Simulation summary

We ran r²SCAN+rVV10 with HSE06 band edges on BiCuS2(001) (Pnma) on a CuSbS2(001) (Pnma) substrate and found that its valence offset (film less substrate) is -0.137 eV and its conduction offset (film less substrate) is -0.575 eV.